(011)-oriented Ni₃Ru₂Al₆ surface (Immm), treated as non-magnetic | r²SCAN | surface formation energy 2.05 J/m2
KGa2RuO6 (Cmcm) | r²SCAN+rVV10 | density 4.32 g/cm3 | E_hull (compound itself excluded from the hull) 88 meV per atom | cohesive energy of the solid 4.80 eV/atom
WP₆O₉ (P6₃/mmc) | r²SCAN | bulk elastic modulus 137 GPa
InGa₃Se₅ (P3m1) | r²SCAN+rVV10 | formation energy from the elements -0.66 eV/atom
Y2Th3N6 (C2/m) | r²SCAN | V/N 17.9 Å3/atom
(01-12)-oriented Fe₈Ga surface (P-3m1) | r²SCAN | work function φ 4.26 eV
(100)-oriented K₃GaAs₂ surface (Ibam) | r²SCAN+rVV10 | semilocal ionization energy 2.43 eV | electron affinity (semilocal DFT) 1.32 eV
Li4MoO5 (C2/c), (001) surface | r²SCAN+U | surface formation energy 0.59 J/m2
YScSe₃ (R3c) | r²SCAN | calculated min. direct gap 1.94 eV
2H-YCuO2 (P63/mmc) | r²SCAN | V/N 15.3 Å3/atom
KLi₂P (Pmmn) | r²SCAN | net magnetic moment μ 0.00 μB/atom
NiMo₂O₇ (P2₁) | r²SCAN+U | V/N 16.6 Å3/atom
ordered Hf₀.₅Zr₀.₅O₂ (P2₁/c) | r²SCAN | V/N 11.7 Å3/atom
Ba8Pd8O23 (P-1), no spin | r²SCAN | V/N 15.4 Å3/atom
InGaO₃ (Pnma) | HSE06 | calculated energy band gap 3.45 eV [experiment: InGaO3 (β-Ga2O3 type, C2/m): band gap 3.3 eV (approximate)]
WSi₇Se₈S₇F (P1) | r²SCAN+rVV10 (remark: the magnetic order is undecided) | net magnetic moment μ 0.12 μB/atom